First-principles data

(110)-oriented B1 PbSe surface, film thickness 8.6 Å / PBE+SOC / conduction band minimum below the vacuum level: 3.84 eV; vs lab value: PbSe (Fm-3m): electron affinity 4.2 eV
(11-20)-oriented ordered Si0.5Ge0.25Sn0.25 surface in No. 160, H-passivated thin film, t = 6.1 Å / PET-OMAD-S (machine-learned potential) / surface formation energy with respect to the bulk and H2 molecules: 0.206 J m-2
ScInSe3 in No. 156 / PBE+D3(BJ) (remark: without LO-TO splitting) / highest phonon wavenumber at q = 0 (without LO–TO splitting): 270 1/cm
ordered AlP0.5As0.5 in No. 31 / PBEsol / polycrystalline transverse sound velocity: 3.722 km/s / ΘD (elastic): 442.3 K